Computed values

r2SCAN gives ruthenium (Ru) in P6<sub>3</sub>/mmc, #194 (under uniaxial compression along [0001], all other stress components relaxed) a Ru–Ru bond length (most elongated bond, 0% compressive strain) of 2.704 Å, a Ru–Ru bond length (most elongated bond, 0.8% compressive strain) of 2.710 Å, a Ru–Ru bond length (most elongated bond, 2% compressive strain) of 2.718 Å, a Ru–Ru bond length (most elongated bond, 4% compressive strain) of 2.734 Å, a Ru–Ru bond length (most elongated bond, 6% compressive strain) of 2.753 Å and a Ru–Ru bond length (most elongated bond, 8% compressive strain) of 2.778 Å.